SnRuNiMn (F4̄3m, #216) by r2SCAN meta-GGA → mean Bader charge (Mn) 0.71 e, mean Bader charge (Ni) -0.28 e, mean Bader charge (Ru) -0.85 e, mean Bader charge (Sn) 0.42 e
ordered YSe₀.₅S₀.₅ (R3m, #160) by r2SCAN meta-GGA → mean Bader charge (Y) 1.66 e, mean Bader charge (Se) -1.48 e, mean Bader charge (S) -1.84 e
Ag₄Mg₈Y (I4/mmm, #139) by r2SCAN meta-GGA → mean Bader charge (Y) 1.41 e, mean Bader charge (Mg) 1.16 e, mean Bader charge (Ag) -2.67 e
CuTi(PO4)2 (P1) by r2SCAN+U → mean Bader charge (Cu) 1.39 e, mean Bader charge (Ti) 2.48 e, mean Bader charge (P) 3.90 e, mean Bader charge (O) -1.46 e